Calculated properties

Calculations on the Ru adatom on pseudomorphic 2 ML Ti/Ta(110) with PBEsol (remark: the program warned about an electronic state; the added element's arrangement is assumed) yield a distance to the nearest Ti atom (at the easiest hop's saddle) of 2.23 Å, a height above the clean surface's outermost atom (at the easiest hop's saddle) of 1.60 Å and a magnitude of its Hirshfeld spin moment (at the easiest hop's saddle) of 0.00 μB.